amorphous InGaZnO4, O atom (bonded to 2 In, 1 Ga and 1 Zn; 3.93 Å from the defect) at interstitial H (charge -1; as a hydroxyl; nearest metals Ga at 2.4 Å, Ga at 2.5 Å, Zn at 2.8 Å, Ga at 2.9 Å and Ga at 3.1 Å) / HSE06 on r2SCAN geometries (remark: such values missed their lab check; a learned potential made the glass; metals trap two of the electrons, and in HSE06 such forms are almost never as stable as charge +1) / quadrupole coupling C_Q of ¹⁷O -2.00 MHz